Formula, Space group, Case, Theory, Remark, Result, expt.
HfSn4S3Se7, P3m1, -, TASK, -, theoretical Eg (direct) 1.776 eV, -
gamma-WO₃, -, +2% strain applied along the [010] axis, r2SCAN0+SOC, "doubtful: the cells may differ in a second way, such as a distortion that only some of them made, so their differences needn't come from the stated change", theoretical Eg (direct) 3.969 eV; strain energy per atom 1.608 meV/atom; stress along the uniaxial loading direction (positive for tension) 1.394 GPa, "unstrained WO3 (P21/c): smallest direct gap 3.5 eV (direct optical gap, photoelectrochemical)"
V₂Al, Cmcm, +2% (010) biaxial strain, r2SCAN meta-GGA, without LO-TO splitting, top zone-centre optical mode 387 cm⁻¹, -
Sn₃Be₃Se₄Te₂, P3m1, -, r2SCANh, -, volume 29.2 Å³ per atom, -
Ga₃Al₂N₃P₂, R3m, -, r2SCAN meta-GGA, -, lowest optical phonon frequency at Γ (imaginary shown as negative) 67.11 cm⁻¹, -
ordered CaSe₀.₂₅Te₀.₇₅, Cmmm, -, SevenNet-l3i5 (machine-learned potential), -, volume 31.1 Å³ per atom, -
HfPtSi, F-43m, -, DFT (PBEsol), -, electron effective mass m* 1.05 m_0, -
Au₈SeF₆, R3̄, lattice parameters set to Au₈SF₆ values, r2SCAN meta-GGA, -, lowest optical phonon frequency at Γ (imaginary shown as negative) -33.54 cm⁻¹, -
CuAg, I4₁/amd, -, r2SCAN meta-GGA, -, E_f 0.13 eV atom⁻¹, -
Mo₄WRu₃, I4/mmm, -, SCAN, -, volume 14.9 Å³ per atom, -
K3MgCdBiO6, C2, -, rev-vdW-DF2, doubtful: it includes the strain energy of another functional's geometry, E_f -1.68 eV atom⁻¹, -
K₂CdGeO₄, I4̄, -, r2SCAN+D3(BJ), -, lowest optical phonon frequency at Γ (imaginary shown as negative) 82.30 cm⁻¹; mean electronic dielectric constant ε∞ 3.047; directionally averaged long-wavelength refractive index 1.746; birefringence (ne − no) -0.041, -